Calculated properties

Crystal  Symmetry  Theory  Result
HfSc4As5  Immm, orthorhombic  DFT-r2SCAN  zz component of the Hf electric-field-gradient tensor in its principal axis system -3.95 ×10²¹ V/m²; hafnium electric field gradient (EFG) asymmetry parameter 0.79; abs(CQ) for Hf 322 MHz; highest nuclear quadrupole resonance frequency of hafnium 64.5 MHz
TlRhVCl6  P312  r²SCAN+U+rVV10  heat of formation -1.15 eV atom⁻¹